Calculated properties

Within RPBE//rev-vdW-DF2, scission of surface-bound Si(CH3)(OH) into surface-bound CH3 and SiOH on Ru(0001) (remark: not checked against measurements) is found to have a ΔE of reaction with adsorbates at infinite separation of -0.11 eV.